Computed values

Compound & Symmetry & Functional & Average volume per atom [Å^3/atom] \\
\hline
HfZr3S8 & C222 & PET-OMAD-S (machine-learned potential) & 23 \\
Y$_{2}$Mg & #155 & DFT (PBE) & 30 \\
Sn$_{2}$CuAu & #146 & PET-MAD-S 1.6 (machine-learned potential) & 21 \\
WTaS$_{2}$Se$_{2}$ & #187 & PBE+D3(BJ) & 19 \\